Calculated properties

Calculations on an In atom (with a share of the trapped electrons; neighbours O at 2.05, 2.21, 2.23, 2.26 and 2.39 Å; nearest metal In at 2.83 Å; 3.67 Å from the defect) at interstitial H (charge -1; as a hydroxyl; nearest metals Ga at 2.5 Å, In at 2.7 Å, Zn at 3.0 Å, In at 3.4 Å and In at 3.5 Å) in non-crystalline InGaZnO4 formed by cooling at 270 kelvin per picosecond with r²SCAN (remark: not checked against measurements; a learned potential made the glass; it may ionize in a larger cell; metals trap two of the electrons, and in HSE06 such forms are almost never as stable as charge +1; without the cell's charged background, about 0.2 eV higher per unit of positive charge; with the core hole its sign may differ) yield an initial-state chemical shift of the In 1s binding energy from its mean in the defect-free film of -0.14 eV and an initial-state In 1s core-level binding energy shift relative to the same atom in the defect-free structure of -0.10 eV.